First-principles data

formula & symmetry & system & method & remark & result & experimental value \\
\hline
TiAgNiAl & F-43m & on the lattice of TiRhNiAl & PBEsol & - & total magnetic moment per atom 0.00 μB/atom & - \\
NiRu & P4/mmm & - & RPA@PBEsol & doubtful: it includes the strain energy of another functional's geometry & ΔE$_{f}$ 0.19 eV per atom & - \\
Mg$_{2}$ZnO$_{3}$ & Immm & - & LDA & - & computed minimum direct band gap 1.851 eV & - \\
B2 RhAl & Pm-3m & -3% biaxial strain in the (110) plane & PBEsol+DMFT & - & largest long-lived d-shell local moment in the paramagnetic state 0.027 μ_B; largest instantaneous d-shell magnetic moment 1.109 μ_B; quasiparticle mass enhancement 1.068 & - \\
Ga$_{5}$P$_{4}$Sb & Cm & - & r²SCAN & without LO-TO splitting & highest phonon wavenumber at q = 0 (without LO–TO splitting) 378 cm^-1 & - \\
BaGa$_{2}$Ge$_{2}$ & I4/mmm & - & r²SCAN & - & density of states within about 0.2 eV of the Fermi energy 0.326 states/eV per atom; intraband plasma frequency ω$_{p}$ (isotropic average) 5.211 eV; in-plane Drude plasma frequency 5.522 eV; intraband plasma frequency ω$_{p}$ (E ∥ c) 4.525 eV; (ρλ)_avg over directions 17.09 10⁻¹⁶ Ω m²; bulk resistivity × MFP, basal plane 15.99 10⁻¹⁶ Ω m² & - \\
Ti$_{2}$GeSi$_{2}$ & Immm & - & LAK & - & density of states within about 0.2 eV of the Fermi energy 0.305 states/eV per atom & - \\
LaZnPN & R3m & - & r²SCAN & - & room-temperature resistivity 78.1 micro-ohm cm & - \\
NaGeP & P3m1 & - & vdW-DF3-opt1 & - & ΔE$_{f}$ -0.31 eV per atom & - \\
rhombohedral InSe & - & - & SevenNet-l3i5+D3(BJ) (machine-learned potential) & - & V/N 29.8 Å³/atom & - \\
MgAg$_{2}$SnSe$_{4}$ & I$\bar{4}$ & - & PET-OMat-S (machine-learned potential) & - & V/N 28.2 Å³/atom & - \\
CuAgGa2O4 & P2/m & - & HSEsol & - & computed band gap E$_{g}$ 2.01 eV & - \\
CdHg3Te4 & Amm2 & - & r²SCAN & - & lattice parameter a 4.651 angstrom; lattice parameter b 9.294 angstrom; unit cell dimension c 13.12 angstrom; D$_{calc}$ 7.169 g/cc; average nearest-neighbor distance ⟨d$_{NN}$⟩ 2.843 angstrom; shortest Cd–X distance (X in the first shell) 2.840 angstrom & - \\
TaFeCoPb & F$\bar{4}$3m & - & PBEsol & - & C12 164.4 GPa; C44 84.85 GPa; maximum atom-resolved spin moment 1.244 μ_B; Poisson's ratio (Voigt–Reuss–Hill average) 0.345; longitudinal sound speed in the polycrystalline material 4.504 km/s; polycrystalline shear wave velocity 2.192 km/s & - \\
trigonal silver fulminate (AgNCO) & R-3 & - & r²SCAN & without LO-TO splitting & highest phonon wavenumber at q = 0 (without LO–TO splitting) 2175 cm^-1 & - \\
ZnS & P6$_{3}$mc & P = 10 GPa & WC & - & computed minimum direct band gap 2.885 eV & ZnS (zinc blende, F-43m) at ambient pressure: band gap = 3.7 eV \\